Simulation summary

r2SCAN run on NiRh4ZnIn2 (P4/mmm) finished: resistivity × MFP, worst axis = 21.3 ×10⁻¹⁶ Ω m², transport spin polarisation = 55 %
r2SCAN run on InNb2Ti (P4/mmm, No. 123) finished: resistivity × MFP, worst axis = 13.6 ×10⁻¹⁶ Ω m²
r2SCAN run on CuPt2Ir (R-3m, No. 166) finished: resistivity × MFP, worst axis = 14.4 ×10⁻¹⁶ Ω m²
r2SCAN run on PdCo2Nb2 (P4/mbm, No. 127) finished: resistivity × MFP, worst axis = 21.7 ×10⁻¹⁶ Ω m²
r2SCAN run on Pt5VGe (P4/mmm, No. 123) finished: resistivity × MFP, worst axis = 48.1 ×10⁻¹⁶ Ω m², transport spin polarisation = 12 %
r2SCAN run on Ca2Pd4Ge3Bi (P-4m2, No. 115) finished: resistivity × MFP, worst axis = 79.4 ×10⁻¹⁶ Ω m²
r2SCAN run on Al2AuPd6 (Fmmm, No. 69) finished: resistivity × MFP, worst axis = 11.8 ×10⁻¹⁶ Ω m²
r2SCAN+rVV10 run on YTe (P63/mmc, No. 194) finished: resistivity × MFP, worst axis = 43.9 ×10⁻¹⁶ Ω m²
r2SCAN run on Ga4ZnNi (I4/mcm, No. 140) finished: resistivity × MFP, worst axis = 14.9 ×10⁻¹⁶ Ω m²
r2SCAN run on SnLa4GeN (Cmcm, No. 63) finished: resistivity × MFP, worst axis = 64.4 ×10⁻¹⁶ Ω m², transport spin polarisation = 4 %
r2SCAN run on CuPt2Zr (Pmmn, No. 59) finished: resistivity × MFP, worst axis = 26.3 ×10⁻¹⁶ Ω m²
r2SCAN run on In2Ir2Mg (Immm, No. 71) finished: resistivity × MFP, worst axis = 22.7 ×10⁻¹⁶ Ω m²
r2SCAN run on Au3Ag (I4/mmm, No. 139) finished: resistivity × MFP, worst axis = 9.92 ×10⁻¹⁶ Ω m²
r2SCAN run on La2Zn4GaSi3 (P-4m2) finished: resistivity × MFP, worst axis = 48.7 ×10⁻¹⁶ Ω m²
r2SCAN run on Sn2Ni2HfSc (P3m1, No. 156) finished: resistivity × MFP, worst axis = 26.2 ×10⁻¹⁶ Ω m²
r2SCAN run on Pd3Ni8Fe (Pm, No. 6) finished: resistivity × MFP, worst axis = 19.1 ×10⁻¹⁶ Ω m², transport spin polarisation = 71 %
r2SCAN run on Zn2ZrGe (I4/mmm, No. 139) finished: resistivity × MFP, worst axis = 25.3 ×10⁻¹⁶ Ω m²
r2SCAN run on Ca2PtGe (P21/m) finished: resistivity × MFP, worst axis = 142 ×10⁻¹⁶ Ω m²
r2SCAN run on AuPt3Mg4 (R-3m, No. 166) finished: resistivity × MFP, worst axis = 9.45 ×10⁻¹⁶ Ω m²
r2SCAN run on Na3Cr2USe6 (C2/m) finished: resistivity × MFP, worst axis = 553 ×10⁻¹⁶ Ω m², transport spin polarisation = 100 %
r2SCAN run on Al9Rh2La3 (Immm, No. 71) finished: resistivity × MFP, worst axis = 38.1 ×10⁻¹⁶ Ω m²
r2SCAN run on AuRhTa2 (P4mm, No. 99) finished: resistivity × MFP, worst axis = 34.7 ×10⁻¹⁶ Ω m²
r2SCAN run on IrRh5Nb4 (P-1, No. 2) finished: resistivity × MFP, worst axis = 16.6 ×10⁻¹⁶ Ω m²
r2SCAN run on Pd2Ca3As4 (C2/m, No. 12) finished: resistivity × MFP, worst axis = 71.0 ×10⁻¹⁶ Ω m²
r2SCAN+rVV10 run on GaY6Te3Se2 (C2/m, No. 12) finished: resistivity × MFP, worst axis = 35.8 ×10⁻¹⁶ Ω m²
r2SCAN run on Co2Sc2Ge (Immm, No. 71) finished: resistivity × MFP, worst axis = 57.5 ×10⁻¹⁶ Ω m², transport spin polarisation = 34 %
r2SCAN run on Mg5ScY6 (Immm, No. 71) finished: resistivity × MFP, worst axis = 24.9 ×10⁻¹⁶ Ω m², transport spin polarisation = 8 %
r2SCAN run on CrMo4Ta5 (P4/mmm, No. 123) finished: resistivity × MFP, worst axis = 10.5 ×10⁻¹⁶ Ω m², transport spin polarisation = 3 %
r2SCAN+rVV10 run on Ag5SiTe6 (C2/m) finished: resistivity × MFP, worst axis = 24.8 ×10⁻¹⁶ Ω m²
r2SCAN run on SnZrLa (P4/nmm, No. 129) finished: resistivity × MFP, worst axis = 79.3 ×10⁻¹⁶ Ω m², transport spin polarisation = -4 %
r2SCAN run on Nb3ScCa4N8 (R-3m, No. 166) finished: resistivity × MFP, worst axis = 23.6 ×10⁻¹⁶ Ω m²
r2SCAN run on Zn12Pd3Mn (P4/mmm, No. 123) finished: resistivity × MFP, worst axis = 12.6 ×10⁻¹⁶ Ω m², transport spin polarisation = 44 %